{"compound": "amorphous MoO3 with an OH density of 4.1 nm⁻², as a model of native Mo oxide", "system": "reaction Ru(EtCp)2 → C14H17Ru* + H* (by C-H scission, and then H2O leaves to the gas; Ru(EtCp)2 = bis(ethylcyclopentadienyl)ruthenium) at a full inhibitor layer of (dimethylamino)trimethylsilane (bound by SiMe3(NMe2) + H* → SiC3H9* + C2H7N; 2.7 per nm²), at a gas pressure of 10 Pa, in a 1.46 nm² simulation cell", "method": "transition-state theory on r²SCAN+rVV10", "remark": "not checked against measurements; from a constrained structure, not a true saddle; one patch of a glass that a learned potential made; with estimated vibrations", "Arrhenius activation energy for reaction from the adsorbed state (250 °C) [eV]": 1.67, "base-10 logarithm of the Arrhenius A factor for reaction from the adsorbed precursor state in s⁻¹ at 250 °C": 13.6, "log10(k/s⁻¹) from the adsorbed state at 250 °C": -2.5}
{"compound": "bare TiN(100) surface", "system": "reaction [C6H6N]* + SiH3(NSi2H6) → NSi2H6* + [C6H6N]SiH3 at a full inhibitor layer of aniline (bound by aniline → C6H6N* + ½ H2; 4.5 per nm²), at a gas pressure of 10 Pa, in a 1.78 nm² simulation cell", "method": "transition-state theory on optB88-vdW//r²SCAN+rVV10", "remark": "not checked against measurements; a higher saddle may lie on the way; from a constrained structure, not a true saddle; its electronic state is in doubt; other bonds change too; the top may be a constrained point on the way into the layer; with estimated vibrations", "log10 of the net rate per site in s⁻¹ at 150 °C, ignoring competing reactions": -34.4, "log10 of the net rate per site in s⁻¹ at 250 °C, ignoring competing reactions": -28.5, "log10 of the net rate per site in s⁻¹ at 350 °C, ignoring competing reactions": -24.5}
{"compound": "bare molybdenum(110)", "system": "reaction Ru(tmm)(CO)3 → Ru(tmm)(CO)2* + CO* (Ru(tmm)(CO)3 = tricarbonyl(trimethylenemethane)ruthenium) at a full inhibitor layer of trimethoxy(propyl)silane (bound by Si(nPr)(OMe)3 → SiC5H13O2* + CH2O* + ½ H2; 2.0 per nm²), at a gas pressure of 10 Pa, in a 1.54 nm² simulation cell", "method": "transition-state theory on optB88-vdW//r²SCAN+rVV10", "remark": "not checked against measurements; from a constrained structure, not a true saddle; the inhibitors move aside, over an unknown barrier; the top may be a constrained point on the way into the layer; with estimated vibrations", "log10(k/s⁻¹) from the adsorbed state at 250 °C": 0.5}
{"compound": "amorphous HfO2 with 6.7 OH/nm²", "system": "reaction O-H* + HfCl4 → O-HfCl3* + HCl at a full inhibitor layer of hexafluoroacetylacetone (enol) (bound by Hhfac + OH* → C5HO2F6* + H2O; 2.5 per nm²), less one molecule per cell,, at a gas pressure of 10 Pa, in a 1.19 nm² simulation cell", "method": "transition-state theory on r²SCAN+rVV10", "remark": "not checked against measurements; one patch of a glass that a learned potential made; the reference layer relaxed to a lower form; with estimated vibrations", "Arrhenius activation energy for reaction from the adsorbed state (250 °C) [eV]": 0.77, "base-10 logarithm of the Arrhenius A factor for reaction from the adsorbed precursor state in s⁻¹ at 250 °C": 13.1, "log10(k/s⁻¹) from the adsorbed state at 250 °C": 5.7, "common logarithm of the rate coefficient for the reverse process (per second) at 250 °C": 10.3, "Arrhenius activation energy for product desorption into the gas phase at 250 °C [eV]": 0.51, "log10(A_des / s⁻¹) for the gaseous product at 250 °C": 14.2}